[r²SCAN+rVV10] monoclinic Zn3SbI3 (Pm): nearest-neighbour Zn–Sb distance = 2.54 angstrom, nearest-neighbour Zn–I distance = 2.62 angstrom